Calculated properties

4H-SiC(0001), with one H on each top Si atom, etch step (*C)SiF3 + HF(g) → *CH + SiF4(g) (HF breaking the last Si-C back bond; once the site has reacted with 2 HF), 0.98 nm² cell
functional: r²SCAN+rVV10
remark: on the hexagonally stacked one of this polytype's two terraces; other bonds change too; the saddle covers only a later part of the step
change in the cell's outward dipole (at the transition state, from the surface before the step): -0.63 e Å

silver substituted for copper at the (112)[1-10] symmetrical tilt grain boundary in theta-CuAl2, 0.83 nm² per solute atom
functional: r2SCAN
remark: not checked against measurements; the fracture surfaces are metastable
Rice-Wang change in the work of separation per solute atom (negative if embrittling) (solute left where the cleavage finds it): -0.30 eV
change in the work of separation per area (solute left where the cleavage finds it): -0.06 J/m²
free-surface segregation energy from a substitutional site in bulk CuAl2 (negative if bound) (solute left where the cleavage finds it): -0.74 eV

amorphous InGaZnO4 with 6.9 OH/nm², band of the symmetric Si-Cl stretch of Cl bonded to Si (the 2nd highest in wavenumber of 3 such; one mode per cell) at the reacting site before the step O-H* + O-Si(SiCl3)Cl2* → (O)2Si(SiCl3)Cl* + HCl (earlier: Si2Cl6 binds at O-H and loses Cl as HCl; SiCl3 = trichlorosilyl), 1.2 nm² per periodic cell
functional: PBEsol
remark: not checked against measurements; one small patch, and a learned potential made the glass; rough, from few k-points
infrared intensity (per cell, summed over both in-plane directions): 210 km/mol

In-Ga-Zn oxide (amorphous, 2:1:3 metal atomic ratio), Zn atom (bonded to 4 O; 2.99 Å from the defect) at an O vacancy holding two H (charge +2; as one H on metal and a hydroxyl; the missing O was bonded to 3 In and 1 Zn; nearest metals In at 2.0 Å, Zn at 2.3 Å, In at 2.4 Å, In at 2.8 Å and Zn at 2.8 Å)
functional: LAK on r²SCAN geometries
remark: such values missed their lab check; a learned potential made the glass
quadrupole coupling C_Q of ⁶⁷Zn: 28.2 MHz